Calculated properties

According to DFT-PBEsol, the band of the O-H stretch of weakly hydrogen-bonded OH bonded to Si (the lower in wavenumber of 2 such; 3 modes per cell) at the reacting site before the step O-SiMe3* + WF6 → O-WF5* + SiMe3F (earlier: SiMe3(NMe2) binds at O-H and loses NMe2 as HNMe2) on α-cristobalite SiO2(101) with 4.9 single silanols per nm² (1.6 nm² cell) (remark: such values missed their lab check in r2SCAN+rVV10) has a mean harmonic wavenumber weighted by IR intensity of 3490 cm⁻¹.